formula, space group, case, functional, result
MnP-type NiGe(001) surface, -, 5.7 Å thin film, PBEsol, E_vac − EF 4.4 eV
Ge3Si3N8, P-6, -, PBEsol, calculated E_gap 3.1 eV